| crystal | symmetry | system | functional | remark | conduction-band effective mass [m0] | experiment |
|---|---|---|---|---|---|---|
| Al2CaHfO6 | R32 | - | DFT (r2SCAN) | - | 0.80 | - |
| ordered In0.5Al0.5P0.5As0.5 | Pmm2 | under +1.8% shear between [100] and [010] | DFT-PBEsol | - | 0.10 | - |
| ordered Ge0.5Si0.5O2 | P2/c | (001)-plane biaxial strain: +2%, cell clamped out of plane | DFT-PBE | - | 0.28 | - |
| C5GeSi6 | P31m | +3% [11-20] uniaxial strain, lateral dimensions fixed | DFT (r2SCAN) | - | 0.32 | - |
| indium(II) sulfide (InS) | C2/m | - | PBE+D3(BJ) | - | 0.27 | InS (orthorhombic, Pnnm): electron mass = 0.4 m_e |
| Ba2O9SrTi3 | P4/mmm | -4.5% uniaxial deformation along [100] | DFT (r2SCAN) | - | 0.64 | - |
| GeN4Si2 | Pm | -1.6% (100) biaxial strain | DFT-PBE | - | 0.41 | - |
| Al3As2Sb | P3m1 | - | DFT (r2SCAN) | - | 0.21 | - |
| Cd5PbS2Se4 | Cm | -0.75% uniaxial deformation along [010] | DFT (r2SCAN) | - | 0.22 | - |
| AgIn2LiSe4 | I-4 | - | PBE+D3 | - | 0.11 | - |
| alpha-quartz SiO2 | P3221 | +2% uniaxial strain along [11-20], other dimensions held | DFT-PBEsol | - | 0.50 | SiO2 (amorphous): electron mass = 0.5 m_e (film, tunnelling effective mass, thermally grown thin oxide, Fowler-Nordheim tunnelling) |
| InO3Sc | P3m1 | - | WC | - | 0.35 | - |
| Br2O11Te6 | Cmcm | - | DFT (r2SCAN) | - | 0.92 | - |
| YGa2BN4 | P3m1 | on the lattice of ScGa2BN4 | DFT (r2SCAN) | - | 0.27 | - |
| Pb3Cl5Br | Cmc21 | at 4.5 GPa | DFT (LDA) | doubtful | 0.50 | - |
| WMoS2Te2 | - | sheet, +4.8% biaxial strain in its plane | DFT (r2SCAN) | - | 0.36 | - |
| Al2As3Ga | P3m1 | +1.6% uniaxial deformation along [1-100] | DFT (LDA) | - | 0.08 | - |
| 4H-stannic sulfide | - | - | DFT (LDA) | - | 0.37 | - |
| GeO6Si2 | C222 | +1% uniaxial deformation along [001] | GLLB-SC | - | 0.61 | - |
| CuO10Sn4Zn | Amm2 | - | DFT-PBEsol | doubtful: the gap is so narrow that the bands may be inverted | 0.23 | - |
| BiNaP2Se6 | P2_1 | -1% (001) biaxial strain | revPBE+D3(BJ) | doubtful: the k-points may have missed a band edge, or a crossing of bands | 1.32 | - |
| C6Si5Sn | P3m1 | -0.8% (0001) biaxial strain | DFT-PBE | - | 0.47 | - |
| FeGaO6P2 | R3m | - | DFT-PBEsol | - | 2.02 | - |
| ordered TlCl0.5I0.5 | Amm2 | - | DFT (LDA) | - | 0.30 | - |
| BaMoS4 | I4_1/a | - | AM05 | doubtful: the result may have an error that comes from the set-up or the analysis | 1.53 | - |
| ordered Hf0.5Zr0.5O2 | Cmmm | +0.5% (001) biaxial strain | DFT-PBE | doubtful | 0.88 | - |
| BiSbSnTe4 | - | 2D form, isotropic in-plane strain of -1.5% | GLLB-SC | - | 0.13 | - |
| sodium hexafluoroscandate (Na3ScF6) | Fm-3m | - | WC | - | 0.60 | - |
| ordered AlTe0.375Se0.375S0.25 | Pm | - | PBE+D3(BJ) | - | 0.60 | - |
| Ba3O9SnTi2 | Cmmm | -3% (001) biaxial strain | DFT-PBE | doubtful | 1.56 | - |
| ordered Mg0.2Zn0.8S0.6Se0.4 | R3m | -1.6% (0001) biaxial strain | vdW-DF-cx | - | 0.15 | - |
| AlBaLaO4 | I4mm | - | DFT (r2SCAN) | - | 0.64 | - |